Simulation summary

Sr2RuCoSi2 (P-4m2), neutral missing strontium atom (VSr), 24-atom cell
functional: OFR2
density of states within about 0.4 eV of the Fermi energy: 0.542 states/eV per atom